Crystal & Space group & System & Functional & Remark & Result \\
\hline
MoSi2-type Ti2Pd & I4/mmm & (101) surface, 5.9 Å film & AM05 & - & near-Fermi-level density of states (DOS, window half-width ≈ 0.2 eV) 1.351 states/eV per atom \\
NbTa11 & Cmmm, orthorhombic & (010) facet, 20.9 Å slab & rev-vdW-DF2 & - & WF 5.10 eV \\
Sn3Si4C3 & P1, triclinic & neutral O at an interstitial site, 30-atom supercell & PBEsol+D3(BJ) & - & near-Fermi-level density of states (DOS, window half-width ≈ 0.4 eV) 0.173 states/eV per atom \\
CsCl-type cobalt aluminide & - & substitutional Cd impurity at the Al site, 1/16 substitution & HSE & - & ΔE_sub 2.80 eV \\
Pt6Ga8Si & R-3 & neutral Pt vacancy, 30-atom cell & r2SCAN+SOC & - & near-Fermi-level density of states (DOS, window half-width ≈ 0.4 eV) 0.243 states/eV per atom \\
Al2Ti6C & - & (111)-cut slab, thickness ≈ 14 Å, indices referred to the ordered cell, Cd substituted for the outermost Al & r²SCAN & doubtful & WF 4.26 eV \\
SnIn2Mg9 & P4/mmm, tetragonal & neutral N at an interstitial site, 24-atom supercell & HSE03 & - & near-Fermi-level density of states (DOS, window half-width ≈ 0.4 eV) 0.364 states/eV per atom \\
RhPd3Y2Ge4 & P-4m2, tetragonal & neutral Pd monovacancy (5-fold site), 40-atom supercell, elemental reference states & GGA-PBEsol & - & E_form 1.54 eV \\
AlMo & P4/nmm, tetragonal & - & HISS & - & elastic tensor component C33 292.3 GPa; elastic tensor component C44 152.3 GPa; Hill-averaged Poisson ratio 0.229; polycrystalline P-wave velocity 7.295 km s⁻¹; isotropic aggregate V_S 4.325 km s⁻¹; elastic Debye temperature θ_D 578.3 K \\
Al3Cu2NiZr3 & P-62m, hexagonal & (10-10) facet, 22.5 Å slab & r²SCAN & - & WF 3.33 eV \\
Co & Fm-3m & Sc substituting for Co, 1 in 27 & GGA-PBEsol & - & near-Fermi-level density of states (DOS, window half-width ≈ 0.4 eV) 1.118 states/eV per atom; near-E_F spin polarization -59.29 %; largest local spin magnetic moment μ_spin 1.659 μ_B \\
GeSiCSn & Pm & neutral C vacancy (next to 1 Si), 32-atom cell, from the pure elements & PET-OMAD-S (machine-learned potential) & - & E_form -0.68 eV \\
Mg2TeCl2 & C2/m, monoclinic & - & rev-vdW-DF2 & - & volume 24.3 Å³/atom \\
L10 MnPt & - & substitutional W impurity at the Pt site, 1/16 substitution & r²SCAN & - & cell spin magnetic moment 0.088 μ_B \\
ordered Zr0.5Ti0.5TaN2 & Pmm2, orthorhombic & substitutional Mo impurity at the Ti site, 1/4 substitution & r²SCAN & - & near-Fermi-level density of states (DOS, window half-width ≈ 0.4 eV) 0.330 states/eV per atom \\
ordered SnAs0.8P0.2 & I4/mmm, tetragonal & - & r²SCAN & - & volume 23.3 Å³/atom \\